{"compound": "In₇Te₁₀ (indium telluride)", "space_group": "R32, #155", "system": "3 GPa", "method": "evGW0@PBEsol", "calculated direct band gap [eV]": 1.687}
{"compound": "PbZnSSe", "space_group": "P6₃mc, #186", "method": "B3PW91", "calculated direct band gap [eV]": 2.703}
{"compound": "Ag₂ZnI₄ (silver zinc iodide)", "space_group": "Aem2, #39", "method": "GFN1-xTB (tight binding)", "calculated direct band gap [eV]": 2.206}
{"compound": "Sc₄Te₃S₄", "space_group": "C2/m, #12", "method": "M06-HF", "calculated direct band gap [eV]": 6.549}
{"compound": "Pb3SnSeTe2S", "space_group": "Pmm2", "system": "+0.8% biaxial strain in the (001) plane", "method": "evGW0@r²SCAN", "remark": "doubtful: the k-points may have missed a band edge, or a crossing of bands", "calculated direct band gap [eV]": 0.479}
{"compound": "MgPbZn₂Se₄ (magnesium lead zinc selenide)", "space_group": "I4̄2m, #121", "system": "same cell size and shape as MgCdZn₂Se₄", "method": "M05-2X", "calculated direct band gap [eV]": 4.586}
{"compound": "SrCaFeN₂ (strontium calcium iron nitride)", "space_group": "C2/m, #12", "method": "MS2", "calculated direct band gap [eV]": 1.249}
{"compound": "YLuSc₂O₆ (yttrium lutetium scandium oxide)", "space_group": "P3̄m1, #164", "method": "hybrid DFT (HSE06)", "calculated direct band gap [eV]": 4.860}
{"compound": "HfO₂ (hafnium oxide)", "space_group": "Pmn2₁, #31", "method": "hybrid DFT (HSE06)", "calculated direct band gap [eV]": 5.842, "measured": "HfO2 (phase not stated): smallest direct gap = 5.9 eV"}
{"compound": "SiCl₄", "space_group": "I4̄3m, #217", "method": "QSGW", "calculated direct band gap [eV]": 10.67}
{"compound": "WZ AlAs", "system": "uniaxially strained by -1% along [0001]", "method": "GW (G0W0@PBE)", "calculated direct band gap [eV]": 2.366, "measured": "unstrained AlAs (F-43m): smallest direct gap = 3.13 eV (Gamma-Gamma)"}
{"compound": "Tl₂SnF₂Cl₄", "space_group": "C2/m, #12", "system": "+2% (001) biaxial strain", "method": "rev-vdW-DF2", "calculated direct band gap [eV]": 3.030}
{"compound": "C₁₄H₂₄Pb₂", "space_group": "C2/m, #12", "method": "DSH", "calculated direct band gap [eV]": 7.391}
{"compound": "In₃Al₂AsSb₄", "space_group": "C2, #5", "method": "DFT-PBEsol", "calculated direct band gap [eV]": 0.285}
{"compound": "Cu₃AgZn₂Si₂Te₈", "space_group": "C2, #5", "system": "under biaxial strain of +1% in the (010) plane, other dimensions fixed", "method": "DFT-PBEsol", "remark": "doubtful: the gap is so narrow that the bands may be crossed or inverted", "calculated direct band gap [eV]": 0.103}
{"compound": "PbF₄ (lead fluoride)", "space_group": "I4̄3m, #217", "system": "2 GPa", "method": "r²SCAN+D3(BJ)", "calculated direct band gap [eV]": 0.322}
{"compound": "AsNS2F6", "space_group": "C2/m", "system": "at 2 GPa", "method": "HSE06+D3", "calculated direct band gap [eV]": 3.396}
{"compound": "TiBr₂Cl", "space_group": "Amm2, #38", "system": "under biaxial strain of +1% in the (100) plane, other dimensions fixed", "method": "HSE06+D3", "calculated direct band gap [eV]": 1.716, "E_strain [meV atom⁻¹]": 0.330, "avg. in-plane stress (+ = tension) [GPa]": 0.199}
{"compound": "Pb₅Ge₃O₈", "space_group": "Cm, #8", "method": "hybrid DFT (HSE06)", "calculated direct band gap [eV]": 2.692}
{"compound": "TlLi₂BiCl₆ (thallium lithium bismuth chloride)", "space_group": "R3̄, #148", "system": "2 GPa", "method": "DFT-PBEsol", "calculated direct band gap [eV]": 2.931}
{"compound": "KMgCuS2", "space_group": "P2/c", "method": "DD-PBE0", "calculated direct band gap [eV]": 4.175}
{"compound": "C₁₈H₄F₄N₄S₄", "space_group": "P1̄, #2", "system": "2 GPa", "method": "rVV10", "calculated direct band gap [eV]": 1.326}
{"compound": "BaSr₂CaS₄ (barium strontium calcium sulfide)", "space_group": "Cmmm, #65", "system": "-3% (001) biaxial strain", "method": "DFT (LDA)", "calculated direct band gap [eV]": 1.936}
{"compound": "In₄Se₃ (indium selenide)", "space_group": "Pnnm, #58", "system": "+3.6% shear deformation between [010] and [001]", "method": "hybrid DFT (HSE06)", "calculated direct band gap [eV]": 0.741, "E_strain [meV atom⁻¹]": 2.483, "shear stress τ [GPa]": 0.764, "measured": "unstrained In4Se3 (Pnnm): band gap = 0.65 eV (approximate)"}